| formula | symmetry | method | density [g/cm³] | average nearest-neighbor distance [Å] | lattice constant a [Å] | b [Å] | lattice parameter c [Å] | lattice angle β of the conventional cell [°] |
|---|---|---|---|---|---|---|---|---|
| Cs2KRbTeSe5 | Cm | HSE06 | 4.051 | 2.883 | 11.09 | 8.145 | 8.289 | 90.59 |